We ran DFT-HSE06 on SnCd<sub>2</sub>HgS<sub>4</sub> (#121) and found that its onset of the high-absorption region (α ≥ 10/μm) is 2.187 eV, its optical reflectivity at a wavelength of 589 nm is 28.59 %, its index of refraction at 589 nm is 3.292, its extinction coefficient κ (λ = 589 nm) is 0.142, its index of refraction at 193 nm is 2.099 and its extinction coefficient κ (λ = 193 nm) is 1.697.
We ran DFT-r2SCAN on MoCo<sub>4</sub>Al<sub>5</sub> (#123) and found that its atomic volume is 12 A^3/atom.